DFT results

DD-r2SCANH run on LiMgH3 (space group R3c) finished: offset of the lowest direct gap above the band gap computed with DD-r²SCANH = 0.32 eV
DD-r2SCANH with spin-orbit coupling run on CsAu3S2 (space group P-3m1) finished: offset of the lowest direct gap above the band gap computed with DD-r²SCANH = 0.00 eV
DD-r2SCANH with spin-orbit coupling run on Cs3TaS4 (space group P213) finished: offset of the lowest direct gap above the band gap computed with DD-r²SCANH = 0.02 eV
DD-r2SCANH run on NaLiSi3O7 (space group C2221) finished: offset of the lowest direct gap above the band gap computed with DD-r²SCANH = 0.05 eV
DD-r2SCANH with spin-orbit coupling run on InGaSe2 (space group Pm) finished: offset of the lowest direct gap above the band gap computed with DD-r²SCANH = 0.00 eV
DD-r2SCANH with spin-orbit coupling run on Li3Cu3V2O8 (space group P1) finished: offset of the lowest direct gap above the band gap computed with DD-r²SCANH = 0.08 eV
DD-r2SCANH with spin-orbit coupling run on elpasolite Cs2KAlF6 (space group Fm-3m) finished: offset of the lowest direct gap above the band gap computed with DD-r²SCANH = 0.05 eV
DD-r2SCANH with spin-orbit coupling run on Cs2Sn2Se2S3 (space group P-43m) finished: offset of the lowest direct gap above the band gap computed with DD-r²SCANH = 0.00 eV